Computed values

We ran PBEsol ΔSCF on r2SCAN geometries on Y(Ge) in diamond-cubic Ge (at the measured lattice, charge -1, atom: Ge with 3 Ge at 2.44 to 2.46 Å and 1 Y at 2.81 Å, 2.8 Å from the defect) (remark: such values missed their lab check; one k-point can split like atoms by about 0.3 eV) and found that its ΔEB(Ge 2p) relative to the perfect crystal is -0.70 eV.